Simulation summary

Q: What does PET-OMAD-S (machine-learned potential) give for orthorhombic Ca4NPTe [Cmcm, orthorhombic]?
A: The shear modulus (Hill average) is 36.36 GPa, the Young's modulus (Hill average) is 88.98 GPa, the Poisson's ratio (Hill average) is 0.224, the longitudinal speed of sound in a polycrystal is 5.508 km/s, the transverse speed of sound in a polycrystal is 3.286 km/s and the elastic Debye temperature is 378.3 K.

Q: What does MACE-MPA-0 (machine-learned potential) give for rhombohedral LaTaAs2 [R-3m, rhombohedral]?
A: The shear modulus (Hill average) is 49.86 GPa, the Young's modulus (Hill average) is 126.9 GPa, the elastic constant C11 is 146.2 GPa, the elastic constant C12 is 46.81 GPa, the elastic constant C13 is 77.40 GPa and the elastic constant C33 is 148.4 GPa.

Task: estimate the PET-OMAD-S (machine-learned potential) result for Ir (iridium).
Answer: shear modulus (Hill average) 260.1 GPa, Young's modulus (Hill average) 637.1 GPa, elastic constant C11 675.4 GPa, elastic constant C12 240.9 GPa, elastic constant C44 293.4 GPa and Poisson's ratio (Hill average) 0.225
In experiments on it, the shear modulus is 209.7 GPa, the Young's modulus is 528 GPa (fcc), the C11 is 599.47 GPa (single crystal, 298 K), the C12 is 242 GPa (single crystal, 300 K), the C44 is 256 GPa (fcc, 298 K) and the Poisson's ratio is 0.26 (fcc, 298 K, annealed).

Task: estimate the PET-OMAD-S (machine-learned potential) result for Ca2CdH6 [Fm-3m].
Answer: shear modulus (Hill average) 24.62 GPa, Young's modulus (Hill average) 63.09 GPa, elastic constant C11 78.39 GPa, elastic constant C12 32.88 GPa, elastic constant C44 25.95 GPa and Poisson's ratio (Hill average) 0.281

Q: What does SevenNet-0 (machine-learned potential) give for tetragonal MgIrZn2 [P4/mmm, tetragonal]?
A: The shear modulus (Hill average) is 19.85 GPa, the Young's modulus (Hill average) is 56.64 GPa, the elastic constant C11 is 149.7 GPa, the elastic constant C12 is 129.8 GPa, the elastic constant C13 is 118.2 GPa and the elastic constant C33 is 136.9 GPa.

Q: What does PET-MAD-S 1.6 (machine-learned potential) give for rhombohedral Au8SF6 [R-3, rhombohedral]?
A: The shear modulus (Hill average) is 10.07 GPa, the Young's modulus (Hill average) is 29.08 GPa, the elastic constant C11 is 103.3 GPa, the elastic constant C12 is 85.20 GPa, the elastic constant C13 is 79.73 GPa and the elastic constant C33 is 95.17 GPa.

Task: estimate the MACE-MPA-0 (machine-learned potential) result for rhombohedral SrPtPdZn [R3m, rhombohedral].
Answer: shear modulus (Hill average) 27.75 GPa, Young's modulus (Hill average) 71.78 GPa, elastic constant C11 124.6 GPa, elastic constant C12 50.19 GPa, elastic constant C13 25.15 GPa and elastic constant C33 87.03 GPa

Q: What does PET-MAD-S 1.6 (machine-learned potential) give for monoclinic Ga4Al [C2/m, monoclinic]?
A: The shear modulus (Hill average) is 3.68 GPa, the Young's modulus (Hill average) is 10.80 GPa, the Poisson's ratio (Hill average) is 0.469, the longitudinal speed of sound in a polycrystal is 3.255 km/s, the transverse speed of sound in a polycrystal is 0.786 km/s and the elastic Debye temperature is 103.8 K.

Q: What does PBEsol give for orthorhombic AgTlSSe [I2_12_12_1, orthorhombic]?
A: The shear modulus (Hill average) is 13.57 GPa, the Young's modulus (Hill average) is 37.48 GPa, the Poisson's ratio (Hill average) is 0.381, the longitudinal speed of sound in a polycrystal is 3.267 km/s, the transverse speed of sound in a polycrystal is 1.431 km/s and the elastic Debye temperature is 161.3 K.

Task: estimate the PET-OMat-S (machine-learned potential) result for cubic RbSrMgIn [F-43m, cubic].
Answer: shear modulus (Hill average) 4.44 GPa, Young's modulus (Hill average) 12.08 GPa, elastic constant C11 14.97 GPa, elastic constant C12 14.15 GPa, elastic constant C44 12.90 GPa and Poisson's ratio (Hill average) 0.360

Task: estimate the PET-OMAD-S (machine-learned potential) result for monoclinic Pb6SeTe5 [C2/m, monoclinic].
Answer: shear modulus (Hill average) 20.67 GPa, Young's modulus (Hill average) 53.78 GPa, Poisson's ratio (Hill average) 0.301, longitudinal speed of sound in a polycrystal 2.953 km/s, transverse speed of sound in a polycrystal 1.576 km/s and elastic Debye temperature 164.1 K

Q: What does PET-OMat-S (machine-learned potential) give for Lu2RuNi3 [R-3m]?
A: The shear modulus (Hill average) is 53.27 GPa, the Young's modulus (Hill average) is 141.8 GPa, the elastic constant C11 is 214.3 GPa, the elastic constant C12 is 100.1 GPa, the elastic constant C13 is 99.26 GPa and the elastic constant C33 is 230.5 GPa.

Task: estimate the r²SCAN result for tetragonal platinum(II) oxide.
Answer: shear modulus (Hill average) 43.27 GPa, Young's modulus (Hill average) 121.5 GPa, elastic constant C11 280.6 GPa, elastic constant C12 132.3 GPa, elastic constant C13 189.3 GPa and elastic constant C33 363.8 GPa

Task: estimate the PET-OMat-S (machine-learned potential) result for tetragonal Mo2PtNi [P4/mmm, tetragonal].
Answer: shear modulus (Hill average) 110.2 GPa, Young's modulus (Hill average) 287.5 GPa, elastic constant C11 318.8 GPa, elastic constant C12 223.9 GPa, elastic constant C13 190.3 GPa and elastic constant C33 358.3 GPa

Task: estimate the PET-OMAD-S (machine-learned potential) result for rhombohedral Sn2Si3Ge5 [R3m, rhombohedral].
Answer: shear modulus (Hill average) 30.89 GPa, Young's modulus (Hill average) 79.44 GPa, elastic constant C11 107.1 GPa, elastic constant C12 40.48 GPa, elastic constant C13 35.31 GPa and elastic constant C33 120.3 GPa

Task: estimate the MACE-MPA-0 (machine-learned potential) result for CsRbH2S2 [Pm] (remark: doubtful: the cell is unstable against strain in DFT).
Answer: shear modulus (Hill average) 6.94 GPa, Young's modulus (Hill average) 17.54 GPa, Poisson's ratio (Hill average) 0.264, longitudinal speed of sound in a polycrystal 2.865 km/s, transverse speed of sound in a polycrystal 1.622 km/s and elastic Debye temperature 173.1 K